At the DFT-PBE level, Ti$_{4}$Sr$_{2}$PbBaO$_{12}$ [P4/mmm] shows a volume of 12.5 Å³ per atom.
According to DFT (LDA), a (001) slab of E-phase NiTiSi (3.5 Å film) (remark: doubtful: it includes the strain energy of another functional's geometry) has a surface energy of 2.75 J/m².